DFT results

Task: estimate the r2SCAN result for a neutral P vacancy in CaPd2P2 (#139) (supercell size: 25 atoms).
Answer: density of states within about 0.4 eV of the Fermi level 0.393 states/eV per atom

Task: estimate the PBE result for a neutral single vacancy (site 1 of 2) in Mg (#166) (supercell size: 27 atoms).
Answer: density of states within about 0.4 eV of the Fermi level 0.458 states/eV per atom

Q: What does RPBE give for a Cu atom occupying a Ni lattice site (site 6 of 6) in PtNi3Ge2Si2 (#6) (dopant: Cu, 8.33%)?
A: The density of states within about 0.4 eV of the Fermi level is 0.315 states/eV per atom.

Task: estimate the PBE result for a Zn atom occupying a Li lattice site (site 2 of 2) in Li2CdSiGe2 (#160) (1-in-8 replacement).
Answer: density of states within about 0.4 eV of the Fermi level 0.244 states/eV per atom

Q: What does rev-vdW-DF2 give for La2Mg17 (#166)?
A: The density of states within about 0.4 eV of the Fermi level is 0.396 states/eV per atom.

Task: estimate the PBEsol result for a Te atom occupying an As lattice site (5-fold site) in ordered W0.5Mo0.5PAs (#8) (dopant: Te, 12.5%).
Answer: density of states within about 0.4 eV of the Fermi level 0.275 states/eV per atom

Task: estimate the LAK result for Li2Si (R-3m).
Answer: density of states within about 0.4 eV of the Fermi level 0.173 states/eV per atom

Q: What does r²SCAN+rVV10 give for Al4B4N7As (Pm)?
A: The density of states within about 0.4 eV of the Fermi level is 0.048 states/eV per atom.